Computed values

According to derived from the RPA on formation and cohesion (on r²SCAN's orbitals), Ni3Zn [I4/mmm, tetragonal] has a RPA formation energy of the compound per Zn atom of -0.68 eV.
At the derived from the RPA on formation and cohesion (on r²SCAN's orbitals) level, Fe4Zn5 [I4/mmm, tetragonal] shows a RPA formation energy of the compound per Zn atom of 0.01 eV.
According to derived from the RPA on formation and cohesion (on r²SCAN's orbitals), Mn3Zn5 [Cmmm, orthorhombic] has a RPA formation energy of the compound per Zn atom of -0.09 eV.